DFT results

Ga4Al3PAs6 (space group No. 160) (uniaxial strain ε = -3% along [0001]) was studied in PBEsol, where its E_strain equals 8.401 meV per atom and its uniaxial tensile stress (negative in compression) equals -3.986 GPa.

rhombohedral KNbO3 (sheared by +4.5% between the [11-20] and [1-100] axes) was studied in r²SCAN+D3(BJ)-ATM, where its E_strain equals 6.185 meV per atom and its shear stress τ equals 3.421 GPa.

zinc-blende CdS (space group No. 216) (sheared by +4.5% between the [110] and [001] axes) was studied in Stillinger-Weber (force field), where its E_strain equals 7.305 meV per atom and its shear stress τ equals 2.092 GPa.

Within PBEsol, PbCdSn2Se4 (space group No. 47) (sheared by +2.25% between the [100] and [010] axes) is found to have an E_strain of 0.520 meV per atom and a shear stress τ of 0.304 GPa.

Within PBEsol, Ga3Al2Bi3Sb2 (space group No. 5) (biaxial ε_∥ = +1.6%, (001) plane) is found to have an E_strain of 3.730 meV per atom and an average in-plane stress (tensile positive) of 1.237 GPa.

Within r²SCAN, Na2YBiTe4 (space group No. 10) (biaxial ε_∥ = -2%, (100) plane) is found to have an E_strain of 4.560 meV per atom and an average in-plane stress (tensile positive) of -1.157 GPa.

isokite (CaMgPO4F) (sheared by +2.25% between the [100] and [010] axes) was studied in r²SCAN, where its E_strain equals 0.755 meV per atom and its shear stress τ equals 1.013 GPa.

SrV2O6 (space group No. 12) (under biaxial strain of +2.4% in the (010) plane, other dimensions fixed) was studied in r²SCAN, where its E_strain equals 3.494 meV per atom.

YHBrI (space group No. 186) (uniaxial strain ε = -1% along [0001]) was studied in LDA, where its E_strain equals 0.296 meV per atom and its uniaxial tensile stress (negative in compression) equals -0.345 GPa.

Within PET-OMat-S+D3(BJ) (machine-learned potential), GaS (space group No. 160) (under biaxial strain of +3% in the (0001) plane, other dimensions fixed) is found to have an E_strain of 16.15 meV per atom and an average in-plane stress (tensile positive) of 3.759 GPa.

Within r²SCAN, ordered NaIn0.5Ga0.5H2 (space group No. 38) (uniaxial strain ε = +2.4% along [001]) is found to have an E_strain of 1.099 meV per atom and a uniaxial tensile stress (negative in compression) of 0.904 GPa.

Within LDA, IrAsTe (space group No. 31) (biaxial ε_∥ = -1%, (100) plane) is found to have an E_strain of 3.518 meV per atom and an average in-plane stress (tensile positive) of -2.881 GPa.